Computed values

Within r2SCANh, fluorine substituting for oxygen (site 4 of 4) in CaCuW2O8 (calcium copper tungsten oxide) (space group No. 2) (1 out of 32) is found to have a computed gap between filled and empty levels of 0.000 eV, a net spin moment of the cell of 3 μB and a largest spin moment on one atom of 0.596 μB.